Crystal & Case & Theory & Remark & Ionization energy [eV] \\
\hline
Sn₃GeSSe₇ & two-dimensional structure, -1% in-plane biaxial strain & PBEsol & doubtful & 5.80 \\
B₂PN & two-dimensional structure & r²SCAN & - & 5.01 \\
Ga2SeS & sheet, +1% uniaxial strain along a shortest lattice vector & PW91 & doubtful & 5.93 \\
GeTaVS₆ & two-dimensional structure, uniaxial strain εyy = +3%, y in-plane and ⊥ shortest lattice vector & LDA & - & 5.80 \\
SnGeSe₂ & two-dimensional structure, +1.2% in-plane biaxial strain & LAK & doubtful: the k-points may have missed a band edge, or a crossing of bands & 5.02 \\
BiAs2SbSe3Te3 & sheet & rev-vdW-DF2 & doubtful & 5.42 \\
indium oxide chloride (InOCl) & two-dimensional structure & PBE & - & 7.72 \\
hafnium(IV) selenide (HfSe₂) & two-dimensional structure & PBEsol & - & 5.47 \\
tungsten(IV) selenide (WSe₂) & two-dimensional structure & HSE06 & - & 5.49 \\
CaSnF2I2 & sheet & PBEsol & doubtful & 5.90 \\
tungsten telluride (WTe₂) & two-dimensional structure & PBE & - & 4.62 \\
Re3Te2Se2Br & sheet & PBEsol & - & 5.92 \\
arsenic(III) telluride (As₂Te₃) & two-dimensional structure & PBE+D3(BJ) & - & 4.72 \\
gallium(II) selenide (GaSe) & two-dimensional structure, cell parameters taken from GaTe & rSCAN & - & 5.94 \\
boron antimonide (BSb) & two-dimensional structure, -1% in-plane biaxial strain & PBEsol & - & 4.51 \\
Ge₂SSe & two-dimensional structure & HSE06@PBE & - & 4.54 \\
AlNbAs₂Br₂ & two-dimensional structure, -1.6% in-plane biaxial strain & PBE & doubtful & 5.23 \\
SnZnS₂ & two-dimensional structure & PBEsol+D3(BJ) & doubtful & 6.01 \\
indium(II) sulfide (InS) & two-dimensional structure & SCAN & - & 6.61 \\
platinum(IV) selenide (PtSe₂) & two-dimensional structure, uniaxial strain εyy = +1.2%, y in-plane and ⊥ shortest lattice vector & PBE & - & 5.71 \\
Ge₅SiP₆ & two-dimensional structure, +4.8% in-plane biaxial strain & PBE & - & 5.57 \\
Bi3SbTe6 & sheet, +2% uniaxial strain along a shortest lattice vector, other dimensions held & PBEsol & - & 5.31 \\
gallium(II) telluride (GaTe) & two-dimensional structure, uniaxial strain εyy = +1.5%, y in-plane and ⊥ shortest lattice vector & r²SCAN & - & 5.49 \\
Sb₃InSe₂Te₄ & two-dimensional structure & PBE & doubtful & 4.95 \\
indium(II) selenide (InSe) & two-dimensional structure, +1.6% in-plane uniaxial strain perpendicular to the shortest lattice vector, other dimensions fixed & r²SCAN & - & 6.18 \\
InGaSSe & two-dimensional structure, uniaxial strain εxx = +2%, x ∥ shortest lattice vector & PBE & doubtful & 5.95 \\
In₂SeS & two-dimensional structure & r²SCAN & doubtful & 6.51 \\
germanium monoselenide (GeSe) & two-dimensional structure, +2% in-plane uniaxial strain perpendicular to the shortest lattice vector, other dimensions fixed & PBE & - & 4.32 \\
HfSnSeS3 & sheet, +1.6% uniaxial strain in its plane, at right angles to a shortest lattice vector, other dimensions held & PBE & - & 6.49 \\
Cd₃Pb₂SiCl₁₈ & two-dimensional structure, cell parameters taken from Zn₃Pb₂SiCl₁₈ & PBEsol+D3(BJ) & - & 7.40 \\
SnGeS₂ & two-dimensional structure, uniaxial strain εyy = +0.75%, y in-plane and ⊥ shortest lattice vector & rev-vdW-DF2 & - & 5.03 \\
CrAlBr6 & sheet & LDA & - & 6.63 \\